Calculated properties

When a neutral Ni vacancy (V_Ni) in MnRuNiAl [F-43m] (32-atom simulation cell) is calculated with DFT (PBEsol), the density of states within about 0.4 eV of the Fermi level is 0.798 states/eV per atom, the spin polarisation near the Fermi level is 50.71 %, the net spin moment of the cell is 27.82 μB and the largest spin moment on one atom is 3.010 μB.